Calculated properties

## Ag2Ga2S3Se (C2)
DFT (r2SCAN) results
heat of formation: -0.62 eV/atom

## monoclinic ordered Ba₂CuSb₁.₅P₀.₅ (No. 8)
DFT (r2SCAN) results
heat of formation: -0.91 eV/atom

## In2Al3P2Sb3 (R3m)
AM05 results
heat of formation: -0.12 eV/atom

## GaAl3SbAs3 (R3m)
DFT-PBEsol results
heat of formation: -0.33 eV/atom

## D019 Ir₃Mo
hybrid DFT (HSE06) results
remark: doubtful: it includes the strain energy of another functional's geometry
heat of formation: -0.39 eV/atom

## trigonal MoZr₄HfN₆ (No. 156)
hybrid DFT (HSE06) results
remark: doubtful: it includes the strain energy of another functional's geometry
heat of formation: -1.46 eV/atom

## trigonal ordered Sr₀.₅Ca₀.₅PdGa (No. 164)
DFT-PBEsol results
heat of formation: -0.66 eV/atom

## hexagonal ordered V₂Ge₀.₅Si₀.₅N (No. 187)
PET-OMAD-S (machine-learned potential) results
heat of formation: -0.91 eV/atom

## trigonal MoSiGe (No. 153)
LAK results
heat of formation: -0.13 eV/atom

## rhombohedral Bi₂Au₃Rb₂Cs (No. 166)
SevenNet-l3i5 (machine-learned potential) results
heat of formation: -0.39 eV/atom

## NiAu (P4/nmm)
DFT (r2SCAN) results
heat of formation: 0.09 eV/atom

## Cs2AgScBr6 (Fm-3m)
SevenNet-l3i5 (machine-learned potential) results
heat of formation: -1.61 eV/atom

## cubic Sc₃MgO (No. 221)
r2SCAN+rVV10 results
heat of formation: -1.37 eV/atom

## monoclinic AlInSe₃ (No. 9)
DFT (LDA) results
heat of formation: -0.65 eV/atom

## rhombohedral SnFeLa₂ (No. 160)
DFT (r2SCAN) results
remark: not the ground state
heat of formation: -0.20 eV/atom

## trigonal Sr₃OS₂ (No. 164)
SevenNet-0 (machine-learned potential) results
heat of formation: -2.27 eV/atom